Be2PH [P2_1/c]
functional: r2SCAN-L
mean shielding of ³¹P: 687 ppm
spread of ³¹P's shielding between its sites: 0 ppm

Be4P2S [I-4m2], element: P
functional: r2SCAN-L
mean shielding of ³¹P: 759 ppm
spread of ³¹P's shielding between its sites: 0 ppm